(0001)-oriented Sn2Te3 surface (R-3m, No. 166); r²SCAN+rVV10; γ_surf 0.2 J/m²
(012)-oriented ordered CuTe0.5S0.5 surface (Pca2_1, No. 29); r2SCAN; γ_surf 0.3 J/m²